Calculated properties

formula  symmetry  method  volume [Å³/atom]
rhombohedral TlCN  R3m  r2SCAN+rVV10  19